DFT results

N12 predicts that the (001) surface of Hf2TaNbGe2 (Immm) (14.7 Å film) has an electronic DOS in a window of about ±0.2 eV centered on the Fermi energy of 0.607 states/eV per atom.
HSE06 gives Nb_{Ta} in tetragonal Al1 Pt9 Ta2 (P4/mmm) (1-in-4 replacement) an electronic DOS in a window of about ±0.4 eV centered on the Fermi energy of 0.469 states/eV per atom.
PBEsol gives Ti_{Hf} in hexagonal Al2 Hf1 Pt4 Sc1 (P-6m2) (1-in-4 replacement) an electronic DOS in a window of about ±0.4 eV centered on the Fermi energy of 0.505 states/eV per atom.
PBEsol+DMFT gives Rh_{Ni} in perovskite LaNiO3 (R-3c) (12.5% Rh substitution) a maximum long-time d-shell magnetic moment in the paramagnetic phase of 1.572 μ_B and a largest unscreened (instantaneous) d-shell local moment of 1.724 μ_B.
r2SCAN+D4 predicts that the (10-11) surface plane of rhombohedral Ag3 Cu2 (R-3m) (12.0 Å thick film) has an electronic DOS in a window of about ±0.2 eV centered on the Fermi energy of 0.285 states/eV per atom.
r²SCAN gives the (001) surface plane of tetragonal Bi1 Zr1 (P4/nmm) (6.3 Å thick film) a work function Φ of 4.50 eV.
rSCAN gives Pb_{Al} (site 3 of 3) in trigonal Al5 Cu1 (P-3m1) (1-in-20 replacement) an electronic DOS in a window of about ±0.4 eV centered on the Fermi energy of 0.366 states/eV per atom.
PBEsol predicts that the (110) surface plane of tetragonal Pd4 Ti1 (I4/m) (4.4 Å thick film) has a surface energy of 2.11 J/m^2.
HSE06 gives the (001) surface plane of tetragonal Rh8 Sn1 (I4/mmm) (5.8 Å thick film) (remark: doubtful: the k-mesh, or the interpolation on it, may be too coarse) an electronic DOS in a window of about ±0.2 eV centered on the Fermi energy of 0.968 states/eV per atom.
PBEsol+DMFT gives the (010) surface of HfMnO4 (P2/c) (5.1 Å film) (remark: not the ground state) a theoretical E_gap of 1.52 eV.
vdW-DF3-opt2 gives hexagonal Ag1 Hf1 Zn1 (P-6m2) (remark: doubtful: it includes the strain energy of another functional's geometry) an E_form of -0.13 eV atom⁻¹.
LDA gives the (110) surface of TaCu5 (P4/mmm) (7.7 Å film) (remark: doubtful: it includes the strain energy of another functional's geometry) a surface energy of 2.48 J/m^2.
r2SCAN+rVV10 gives the (001) surface plane of orthorhombic Fe1 Zn2 (Cmcm) (4.2 Å thick film) (remark: doubtful: it includes the strain energy of another functional's geometry) a surface energy of 1.57 J/m^2.
LDA gives the (001) surface of CaIrIn4 (Pmma) (14.9 Å film) (remark: doubtful) an electronic DOS in a window of about ±0.2 eV centered on the Fermi energy of 0.499 states/eV per atom.
r2SCAN+SOC predicts that monoclinic C1 S5 Y5 (C2/m) has an E_form of -2.13 eV atom⁻¹.
TM gives SmAgPb (P63mc) (remark: doubtful: it includes the strain energy of another functional's geometry) an E_form of -0.39 eV atom⁻¹.
HSE06 gives the (100) surface plane of tetragonal As4 Ga1 In4 N1 (I-4) (18.2 Å thick film) a theoretical E_gap of 1.06 eV.
PBEsol gives the (11-20) surface plane of rhombohedral Ru4 Ti3 W1 (R-3m) (10.8 Å thick film) a work function Φ of 4.66 eV.
HSE06 gives rhombohedral Na1 Rh1 Se2 (R-3m) (remark: doubtful) a hole eff. mass (directional harmonic avg.) of 2.245 m₀.
r²SCAN gives neutral Va_{Zr} (site 3 of 3) in monoclinic S8 Zr5 (C2/m) (26-site supercell) an average outward movement of the atoms coordinating the defect site of 0.041 Å and a maximum host-atom displacement of 0.248 Å.
HSE06 predicts that C substituting for P in MgPt5P (P4/mmm) (1 in 4) has an electronic DOS in a window of about ±0.4 eV centered on the Fermi energy of 0.354 states/eV per atom.
HISS gives the (10-10) surface plane of hexagonal In3 Ir2 Mg3 Rh1 (P-62m) (13.2 Å thick film) an electronic DOS in a window of about ±0.2 eV centered on the Fermi energy of 0.330 states/eV per atom.
HSE12s predicts that neutral Va_{Tl} (14-fold site) in orthorhombic Cl5 Fe1 Tl3 (Fmmm) (36-site supercell) has a M_tot per cell of 17 μ_B and a largest local spin magnetic moment μ_spin of 3.732 μ_B.
WC predicts that rhombohedral Al5 As6 Ga3 Sb2 (R3m) (remark: doubtful: it includes the strain energy of another functional's geometry) has an E_form of -0.31 eV atom⁻¹.
SG4 predicts that monoclinic Bi1 Sb2 Sc1 Se6 (Cm) (remark: doubtful) has an orientationally averaged electronic relative permittivity ε_r,∞ of 14.85 and a static refractive index n(0) averaged over directions of 3.854.
LDA gives ZrSi2 (C2/c) an electronic DOS in a window of about ±0.4 eV centered on the Fermi energy of 0.281 states/eV per atom.
r2SCAN+SOC predicts that trigonal N5 Ta1 Ti2 W2 (P3m1) has an electronic DOS in a window of about ±0.4 eV centered on the Fermi energy of 0.416 states/eV per atom.
optPBE-vdW gives Zn_{Cu} (11-fold site) in triclinic Ba1 Cu8 P4 (P-1) (1-in-16 replacement) an electronic DOS in a window of about ±0.4 eV centered on the Fermi energy of 0.276 states/eV per atom.
HSE06 gives neutral Va_{As} (site 2 of 6) in monoclinic As6 In8 P1 Sb1 (Cm) (32-site supercell) a theoretical occupied-unoccupied gap of 0.000 eV.
r2SCAN+rVV10 predicts that the (001) surface of CoNi4 (I4/m) (3.5 Å film) has a work function Φ of 5.01 eV.
PBEsol gives triclinic As2 P1 S3 Y6 (P-1) an electronic DOS in a window of about ±0.4 eV centered on the Fermi energy of 0.302 states/eV per atom.
SevenNet-0 (machine-learned potential) gives the (100) surface plane of tetragonal Mo1 Sc2 Si2 (P4/mbm) (6.7 Å thick film) a surface energy of 1.93 J/m^2.